DFT results

Task: estimate the HSE06 on r²SCAN geometries result for a Zn atom (neighbours O at 1.88, 1.92 and 1.93 Å; nearest metal Zn at 2.80 Å; 2.32 Å from the defect) at an O vacancy with one H 4.2 Å away (charge 0; as H on metal; the missing O was bonded to 2 In and 1 Ga; the metals nearest to the vacant site are Ga at 1.9 Å, Zn at 1.9 Å, Zn at 2.3 Å, In at 3.1 Å and Ga at 3.8 Å) in amorphous In-Ga-Zn oxide (In:Ga:Zn = 1:3:2) (remark: a learned potential made the glass; this form is never the stable one in HSE06).
Answer: integrated s spin density within the atom's PAW sphere 0.004 electrons, spin-up minus spin-down p occupancy of the atom's PAW sphere 0.008 electrons and local d spin magnetization in the PAW sphere 0.005 electrons

Task: estimate the r2SCAN meta-GGA result for I migration by the interstitial mechanism in TiAl3 (I4/mmm) (at rest I takes a site of Al and pushes that atom out, at the highest saddle for diffusion in three dimensions, I next to 5 Al and 4 Ti, host Al displaced off the lattice sites).
Answer: Bader charge on I -1.70 e and Bader atomic volume of iodine 27.0 Å3

Q: What does r2SCAN meta-GGA give for a Zn atom (bonded to 4 O; 3.05 Å from the defect) at an O vacancy holding two H (charge +2; as one H on metal and a hydroxyl; the missing O was bonded to 1 Ga and 3 Zn; nearest metals Ga at 1.7 Å, Zn at 2.1 Å, Zn at 2.1 Å, Zn at 2.3 Å and Zn at 3.4 Å) in non-crystalline Ga-Zn oxide of metal composition Ga:Zn = 1:5 (remark: not checked against measurements; a learned potential made the glass; without the cell's charged background, about 0.2 eV higher per unit of positive charge; with the core hole its sign may differ)?
A: The initial-state Zn 1s binding energy relative to the average for zinc in the defect-free film is 0.28 eV and the change in the atom's initial-state Zn 1s binding energy on introducing the defect is 0.22 eV.

Task: estimate the DFT-LDA result for the 8-formula-unit perovskite SrTiO3 cell containing 1 In and 1 Nb in place of Ti atoms (most stable configuration found, fully relaxed, P1 symmetry, pseudocubic a ≤ b ≤ c) (remark: the same calculation in PBEsol on the r2SCAN+rVV10 structure missed its lab check).
Answer: optical dielectric constant along the a axis 5.66, ε∞ along b 5.83 and optical dielectric constant along the c axis 5.83